crystal	symmetry	method	enthalpy of formation [eV atom⁻¹]
Cs4BeAsP	R3m	PET-OMAD-S (machine-learned potential)	-0.4
CsCl-type CdLa	Pm$\bar{3}$m	PET-MAD-S 1.6 (machine-learned potential)	-0.4